Simulation summary

[rev-vdW-DF2] tetragonal TiNb2Al2 (space group No. 127), neutral hydrogen interstitial (H_i), 30-atom simulation cell: density of states within about 0.4 eV of the Fermi energy = 0.706 states/eV per atom